compound; symmetry; case; functional; remark; result
wurtzite GaN; -; Mn_Ga-F_N associate, charge -1, spin 5/2, about C1 symmetry, nucleus: F with 2 Ga at 1.88 to 2.13 Å and 1 Mn at 2.09 Å, part of the defect, 2.09 Å from the atom with the most spin; PBEsol on HSE06 geometries; in a test radical the isotropic part was over 25% off the all-electron value; "isotropic ¹⁹F hyperfine coupling a 91.7 MHz; axial ¹⁹F hyperfine coupling b (A∥ = a + 2b) 9.42 MHz"
quartz (SiO₂); P3₂21, trigonal; Fᵢ-Zr_Si associate, charge 0, spin 1/2, about C1 symmetry, nucleus: F with 1 O at 2.05 Å, 1 Zr at 2.07 Å and 1 Si at 2.34 Å, part of the defect, 2.05 Å from the atom with the most spin; DD-PBE0 on HSE06 geometries; -; "isotropic ¹⁹F hyperfine coupling a 374 MHz; axial ¹⁹F hyperfine coupling b (A∥ = a + 2b) 380 MHz; net spin on the atom (in its Voronoi cell) 0.182 electrons"
4H-SiC; -; Fᵢ-Cl_C associate, 4H polytype, charge +1, spin 1/2, on the hexagonal site of C, about C1 symmetry, nucleus: F with 1 Si at 1.75 Å, part of the defect, 2.81 Å from the atom with the most spin; DD-PBE0 on HSE06 geometries; -; "isotropic ¹⁹F hyperfine coupling a -1.28 MHz; axial ¹⁹F hyperfine coupling b (A∥ = a + 2b) 1.77 MHz; net spin on the atom (in its Voronoi cell) 0.006 electrons"
corundum (Al₂O₃); -; F_O-F_O associate, charge +1, spin 1/2, about C2 symmetry, nucleus: F with 2 Al at 1.80 to 1.86 Å, part of the defect, 2.38 Å from the atom with the most spin, mean of 2 alike; r2SCAN on HSE06 geometries; "this charge is never the stable one; in a test radical the isotropic part was over 25% off the all-electron value"; "isotropic ¹⁹F hyperfine coupling a 1429 MHz; axial ¹⁹F hyperfine coupling b (A∥ = a + 2b) 106 MHz"
hexagonal La₂O₃; -; Zr_La-F_O associate, charge +1, spin 1/2, on the O site with 6 La at a mean 2.73 Å, about C1 symmetry, nucleus: F with 5 La at 2.62 to 2.92 Å and 2 O at 2.95 to 3.00 Å, part of the defect, 3.32 Å from the atom with the most spin; PBEsol on HSE06 geometries; in a test radical the isotropic part was over 25% off the all-electron value; "isotropic ¹⁹F hyperfine coupling a 11.8 MHz; axial ¹⁹F hyperfine coupling b (A∥ = a + 2b) 1.57 MHz"